Calculated properties

reaction Mo(N(CH3)2)3(NH2)* + H* → Mo(N(CH3)2)2(NH2)* + HN(CH3)2* on Mo/N-terminated β-Mo2N(001); rev-vdW-DF2 (remark: the saddle is only one stage's, and another may be higher; DFT didn't follow the whole path); Mo–N distance in the transition state, breaking bond: 2.35 angstrom; length of the forming N-H bond in the transition state: 1.29 angstrom; rigid-slab imaginary frequency at the first-order saddle point, given as a positive number: 945 1/cm; net charge on the adsorbate at the saddle point (Bader partitioning): -0.55 e; ΔZPE‡ (forward): 0.03 eV